Compound	Symmetry	Theory	Refractive index n (λ → ∞)	High-frequency dielectric constant ε∞	589 nm refractive index	Long-wavelength birefringence	Birefringence at 589 nm	Abbe no.
Ba7B4S13	C2/c	r2SCAN+rVV10 shifted to the HSE06 gap	2.15	4.64	2.24	0.060	0.065	18